monoclinic InAgTeSe (space group Cc), (221) surface plane
functional: r2SCAN+rVV10
surface energy: 0.45 J/m2